Q: What does r2SCAN+rVV10 with HSE06 band edges give for the GeS monolayer/Pt (111) interface (remark: the sheet didn't stay whole; this method failed a lab check: a barrier's change between two contacts, against spectra)?
A: The n-SBH is 1.19 eV and the p-SBH is 1.21 eV.

Task: estimate the r2SCAN+rVV10 with HSE06 band edges result for an YCu5 (10-10)/AlN (10-10) stack, lattice match 2 (remark: this method failed a lab check: a barrier's change between two metals on one substrate).
Answer: n-SBH 2.64 eV and p-SBH 3.01 eV

Q: What does r2SCAN+rVV10 with HSE06 band edges give for Pm-3m TbHg(110) on F-43m ZnS(110) (remark: this method failed a lab check: a barrier's change between two metals on one substrate; 4f levels left out)?
A: The n-SBH is 0.964 eV and the p-SBH is 2.44 eV.

Q: What does r2SCAN+rVV10 with HSE06 band edges give for the PdSe2 monolayer/RuO2 (110) interface (remark: this method failed a lab check: a barrier's change between two contacts, against spectra)?
A: The n-SBH is 1.26 eV and the p-SBH is 0.981 eV.